Simulation summary

skutterudite RhAs3; r2SCAN; formation energy per atom -0.49 eV atom⁻¹
cubic ZrAuZn2 (Fm-3m, no. 225); r2SCAN; formation energy per atom -0.32 eV atom⁻¹